Ra3Ba2Zr3O11 (P4/mmm) was studied in PBEsol, where its magnetization M equals 0.00 μ_B/atom.

Within r²SCAN, UPdGe (Pnma) is found to have a magnetization M of 0.00 μ_B/atom.

Within vdW-DF-cx, calcium iodide (CaI2) (P-3m1, No. 164) is found to have a magnetization M of 0.00 μ_B/atom.

Within HSE06, FeO4Ru (P2_1/c, No. 14) is found to have a magnetization M of 0.00 μ_B/atom.